{"formula": "MgBeCd4Se2Te4", "sg": "C2, no. 5", "xc": "DFT (r2SCAN)", "bulk modulus [GPa]": 46}
{"formula": "LaNiCuZn intermetallic", "sg": "R3m, no. 160", "xc": "PET-OMat-S (machine-learned potential)", "bulk modulus [GPa]": 70}